| Compound | Space group | Case | Theory | Hole deformation potential Ξh [eV] |
|---|---|---|---|---|
| orthorhombic CdZnSb2 | Pca21, #29 | temperature: 600, bands: hse06, carriers: holes, doping: 19 | strained cells' levels (r2SCAN, without spin-orbit coupling) | 2.3 |